crystal  case  theory  remark  κL reduction at 300 K [%]  defect-induced thermal resistivity at 300 K [m K/kW]
3C-SiC  Al dopant on a C site, defect density 1e20 cm-3, +1 charge state, 2 unpaired spins, electron-phonon scattering not included  HSE06 (partly with r2SCAN force constants) + T-matrix and Boltzmann transport  the same calculation in r2SCAN missed its lab check on dopants that give free carriers; the defect's scattering is probably a little low; leaves out scattering by the defect's spin or reorientation; may not be converged in the phonon mesh; rough, as its electronic state depends on the k-points  64  3.3